| compound | case | method | remark | shortest Si-O bond distance [Å] | largest bond length d(Si–O) [Å] | substrate–adsorbate bond distance d(Si–O) [Å] |
|---|---|---|---|---|---|---|
| F-terminated amorphous SiO2 (4.1 F nm⁻²) | surface Si atom (bonded to 3 O, and to O of the adsorbate; 3.4 Å below the adsorbate-free surface's top heavy atom) beside reacted MeCHO (inserted into a surface Si-O bond), surface concentration Γ = 0.69 nm⁻² | r²SCAN+rVV10 | one small patch, and a learned potential made the glass; the surface is metastable, as it has a lower form; other products may be lower | 1.62 | 1.63 | 1.62 |